We ran mTASK on AuGaSe2 (space group P42/m, no. 84) and found that its calculated smallest direct gap is 3.770 eV. We ran WC on NiCu4Sn (space group F-43m, no. 216) (on the lattice of AuCu4Sn) and found that its density of states within about 0.2 eV of the Fermi level is 0.603 states/eV per atom. We ran rMS-RPBEl on Rh3Pd3Zn3InGa2 (space group Cmm2, no. 35) (at 2 GPa) and found that its density of states within about 0.4 eV of the Fermi level is 0.333 states/eV per atom. We ran WC on CsAgTe (space group P63/mmc, no. 194) and found that its energy of formation is -0.64 eV/atom. We ran DFT (PBEsol) on ordered WTaSi3.5Ge0.5 (space group I4mm, no. 107) and found that its volume is 14.0 Å³/atom. When ordered Cd0.8Mg0.2Te (space group Imm2, no. 44) is calculated with r2SCAN meta-GGA, the mean electron mass is 0.12 m_e. We ran DSH on TlRbBi2S4 (space group C2, no. 5) (on the lattice of CsRbBi2S4) and found that its calculated band gap is 2.76 eV. We ran DFT (PBEsol) on zinc tantalate (space group C2, no. 5) and found that its density is 7.822 g/cm³, its mean distance to the nearest neighbour is 1.880 Å, its lattice constant a is 9.920 Å, its lattice constant b is 3.844 Å, its lattice constant c is 6.285 Å and its β of the conventional cell is 112.0 °. When Ba2Sr2As2O (space group I4/mmm, no. 139) is calculated with r²SCAN0, the calculated smallest direct gap is 2.121 eV. Experimentally, unstrained Fe0.5Ni0.5 (alloy, Fm-3m) has an ordered moment of 2.54 μB (single crystal, for Fe, 300 K, disordered, neutron scattering). When L10 NiFe (space group P4/mmm) (+3% uniaxial strain along [100], other dimensions held) is calculated with r²SCAN+SOC, the density of states within about 0.2 eV of the Fermi level is 0.683 states/eV per atom, the largest spin moment on one atom is 2.968 μB and the largest orbital moment on one atom, in size is 0.049 μB. When LiGaCl4 (space group I-4) is calculated with HSE06 hybrid DFT (remark: doubtful: two programs disagree under PBEsol), the volume is 29.2 Å³/atom. We ran r²SCAN+rVV10 on ScSi2TaO8 (space group I-4, no. 82) and found that its energy of formation is -3.23 eV/atom.